Simulation summary

HISS run on Ga6Sb3Se2S (C2/m) (remark: doubtful: the cell and its end members may not have kept one structure) finished: ΔE_mix vs. R-3m Ga2SbSe and R-3m Ga2SbS = 1.027 meV/atom